DFT results

[r²SCAN + spin-orbit coupling] Hg3GeTe2F6 (C2/m): magnitude of the valence-band spin splitting = 0.00 meV, valence-band spin-splitting coefficient α = 0.00 eV Å, conduction-band spin splitting = 0.00 meV, spin-splitting coefficient α for conduction electrons = 0.00 eV Å
[DFT-r2SCAN] HfMn4Al (F-43m): small-sphere absorption in water over the 400–700 nm range = 14 μm²/μm³, small-sphere absorption in water over the 700–1350 nm range = 3.2 μm²/μm³
[DFT-r2SCAN] Au3 Ga4 In1 La2 (P-4m2): nearest-neighbour Au–Ga distance = 2.51 angstrom, nearest-neighbour In–Ga distance = 2.72 angstrom, nearest-neighbour La–Ga distance = 3.36 angstrom
[r²SCAN+rVV10] C2H6Se2 (Fdd2): mean net atomic charge of C from Bader analysis = -0.23 e, mean net atomic charge of H from Bader analysis = 0.06 e, mean net atomic charge of Se from Bader analysis = 0.05 e
[DFT-r2SCAN] Li1 O7 P2 Sb1 (P2_1): formation energy per atom = -2.19 eV atom⁻¹
[r²SCAN+rVV10] C9H10BrNO4S (P-1): stiffness matrix element C24 = -4.2 GPa, stiffness matrix element C25 = 4.5 GPa, stiffness matrix element C26 = 0.0 GPa, stiffness matrix element C34 = -0.7 GPa, stiffness matrix element C35 = 0.1 GPa, stiffness matrix element C36 = -3.2 GPa
[r²SCAN+U+rVV10] Ba2 Cl6 Fe1 (P2_1/c): atomic volume = 27.2 Å3/atom
[DFT-r2SCAN] ZrVW (Imma): B0 = 176 GPa
[r²SCAN+rVV10] C11H16Cl2N2OPdS (P-1): nearest-neighbour H–C distance = 1.08 angstrom, nearest-neighbour N–C distance = 1.32 angstrom, nearest-neighbour C–O distance = 1.42 angstrom, nearest-neighbour C–S distance = 1.81 angstrom, nearest-neighbour N–Pd distance = 2.11 angstrom, nearest-neighbour Pd–Cl distance = 2.32 angstrom
[DFT-r2SCAN] Ag2 Ba4 Zn1 (I4/mmm): Ba 5p orbital occupancy per atom = 6.0, normalized first moment of the occupied Ba 5p projected density of states about EF = -14.46 eV, Ag 4d orbital occupancy per atom = 9.9, normalized first moment of the occupied Ag 4d projected density of states about EF = -4.87 eV, Zn 3d orbital occupancy per atom = 10, normalized first moment of the occupied Zn 3d projected density of states about EF = -7.20 eV
[r²SCAN+U] Fe1 O5 Sr2 Tl1 (Cmc2_1): mean net atomic charge of Tl from Bader analysis = 1.49 e, mean net atomic charge of Sr from Bader analysis = 1.60 e, mean net atomic charge of Fe from Bader analysis = 1.75 e, mean net atomic charge of O from Bader analysis = -1.29 e
[DFT-r2SCAN] SmMn6Sn6 (P6/mmm): total mag. moment w/o 4f contribution = 21.20 μB per formula unit, magnetic polarization J with 4f moments omitted = 0.95 T, P(EF) in % without 4f magnetic moments = -25